Simulation summary

Pd<sub>4</sub>Cu<sub>2</sub>Zn<sub>3</sub> (P-3m1) | DFT-r2SCAN | real permittivity ε′ at 633 nm: -12 | optical dielectric constant (imaginary part, 633 nm): 15
Ni<sub>2</sub>FeTi<sub>3</sub>(PO<sub>4</sub>)<sub>6</sub> (R3) | r2SCAN+U | Pugh's ratio B/G: 2.39 | v<sub>l</sub>: 7.97 km/s | transverse acoustic velocity: 4.13 km/s | average sound speed v<sub>avg</sub>: 4.62 km/s | Debye temperature (Θ<sub>D</sub>): 601 K | minimal lattice thermal conductivity (k<sub>min</sub>): 1.7 W/mK
C<sub>18</sub>H<sub>22</sub>N<sub>4</sub>O<sub>8</sub> (P-1) | r2SCAN+rVV10 | ΔE<sub>f</sub>: -0.34 eV per atom
LaIrGeO (P4/nmm) | DFT-r2SCAN | interband part of Im ε(ω) at a photon energy of 3 eV: 9.1 | interband part of Im ε(ω) at a photon energy of 5 eV: 5.4
Pt2SnSe3 (P-3m1) | DFT-HSE06 | computed E<sub>g</sub>: 0.00 eV
C16H18RuS2 (P-1) | r2SCAN+rVV10 | energy spacing of the two uppermost valence bands: 0.17 eV
LaPd<sub>4</sub>P<sub>2</sub> (P4<sub>2</sub>/mnm) | DFT-r2SCAN | N(E<sub>F</sub>): 0.81 per eV per atom
Y<sub>3</sub>Fe<sub>6</sub>CoNi<sub>2</sub> (R-3m) | DFT-r2SCAN | nearest-neighbour Fe–Ni distance: 2.47 angstrom | nearest-neighbour Fe–Co distance: 2.55 angstrom | nearest-neighbour Y–Ni distance: 2.94 angstrom | nearest-neighbour Y–Fe distance: 2.95 angstrom
La<sub>2</sub>AgAl<sub>5</sub> (Cmcm) | DFT-r2SCAN | nearest-neighbour Ag–Al distance: 2.60 angstrom | distance between nearest aluminum atoms: 2.64 angstrom | nearest-neighbour La–Al distance: 3.23 angstrom
Cd<sub>3</sub>Ga<sub>2</sub>Te<sub>6</sub> (C2) | DFT-HSE06 | computed lowest direct bandgap: 1.54 eV | computed fundamental gap including spin–orbit effects: 1.26 eV | computed lowest direct energy gap with spin–orbit effects: 1.26 eV
LaFeGe (P4/nmm) | DFT-r2SCAN | ΔE<sub>f</sub>: -0.48 eV per atom
LuAgO<sub>2</sub> (P6<sub>3</sub>/mmc) | r2SCAN + spin-orbit coupling | SOC-induced valence-band spin splitting: 0.00 meV | valence-band spin-splitting coefficient α: 0.00 eV Å | spin-orbit-induced spin splitting in the conduction band: 0.00 meV | conduction-band spin-splitting constant α: 0.00 eV Å
CaCo<sub>2</sub>Ga<sub>9</sub> (P6/mmm) | DFT-r2SCAN | average Bader volume per Ca atom: 15.8 Å3 | average Bader volume per Co atom: 13.2 Å3 | average Bader volume per Ga atom: 17.6 Å3
Cs<sub>3</sub>Ag<sub>2</sub>SrBr<sub>9</sub> (P-3m1) | r2SCAN+rVV10 | interband part of Im ε(ω) at a photon energy of 0.5 eV: 21 | interband part of Im ε(ω) at a photon energy of 0.75 eV: 11 | interband part of Im ε(ω) at a photon energy of 1 eV: 4.9 | interband part of Im ε(ω) at a photon energy of 1.25 eV: 1.4 | interband part of Im ε(ω) at a photon energy of 1.5 eV: 1.5 | interband part of Im ε(ω) at a photon energy of 2 eV: 2.5
Sc<sub>4</sub>GeTeSe<sub>2</sub> (P2/m) | DFT-r2SCAN | interband part of Im ε(ω) at a photon energy of 3 eV: 7.0 | interband part of Im ε(ω) at a photon energy of 5 eV: 8.3
TaRh3Al2 (P4/mmm) | DFT-r2SCAN | interband part of Im ε(ω) at a photon energy of 0.5 eV: 19 | interband part of Im ε(ω) at a photon energy of 0.75 eV: 19 | interband part of Im ε(ω) at a photon energy of 1 eV: 20 | interband part of Im ε(ω) at a photon energy of 1.25 eV: 23 | interband part of Im ε(ω) at a photon energy of 1.5 eV: 26 | interband part of Im ε(ω) at a photon energy of 2 eV: 20